Computed values

Q: What does HSE06 give for a (100)-oriented BaAl₂S₄ surface in I422, No. 97 (thickness t = 7.7 Å)?
A: The surface energy per unit area is 0.20 J/m^2.

Q: What does r2SCAN give for a (110)-oriented half-Heusler ZrIrAs surface (thickness t = 17.2 Å)?
A: The surface energy per unit area is 1.82 J/m^2.

Q: What does r2SCAN give for a (001)-oriented Mg₄Sn₃ surface in Immm, No. 71 (thickness t = 11.3 Å)?
A: The surface energy per unit area is 0.73 J/m^2.

Q: What does PET-MAD-S 1.6 (machine-learned potential) give for a (112̄0)-oriented Hg₂ZnSe₃ surface in P3m1, No. 156 (thickness t = 8.4 Å)?
A: The surface energy per unit area is 0.23 J/m^2.

Q: What does LDA give for a (001)-oriented TiWSi surface in Pnma, No. 62 (thickness t = 8.0 Å) (remark: doubtful: it includes the strain energy of another functional's geometry)?
A: The surface energy per unit area is 2.91 J/m^2.

Task: estimate the HSE06 result for the (100) surface of BaZnO2 in Pna21 (12.6 Å film).
Answer: surface energy per unit area 0.46 J/m^2

Q: What does r2SCAN give for a (112̄0)-oriented MgBeZn₂Te₄ surface in P3m1, No. 156 (thickness t = 10.6 Å)?
A: The surface energy per unit area is 0.25 J/m^2.

Task: estimate the PET-OMat-S (machine-learned potential) result for a (0001)-oriented Sc₄Ir₂Rh surface in R3̄m, No. 166 (thickness t = 21.9 Å).
Answer: surface energy per unit area 0.98 J/m^2

Task: estimate the MACE-MPA-0 (machine-learned potential) result for a (112̄0)-oriented TiIrGe surface in P6̄m2, No. 187 (thickness t = 6.4 Å).
Answer: surface energy per unit area 1.92 J/m^2

Task: estimate the MACE-MPA-0 (machine-learned potential) result for the (11-20) surface of LuCuO2 in R-3m (3.4 Å film).
Answer: surface energy per unit area 0.88 J/m^2

Q: What does r2SCAN give for a (101̄0)-oriented CsMnBr₃ surface in P6₃/mmc, No. 194 (thickness t = 13.1 Å) (remark: not the ground state)?
A: The surface energy per unit area is 0.11 J/m^2.

Task: estimate the LDA result for a (110)-oriented AuCu₄ surface in I4/m, No. 87 (thickness t = 16.5 Å) (remark: doubtful: it includes the strain energy of another functional's geometry).
Answer: surface energy per unit area 2.26 J/m^2
In the lab, Cu0.8Au0.2 (alloy) shows a mean surface energy of 1.16 J/m² (1123 K).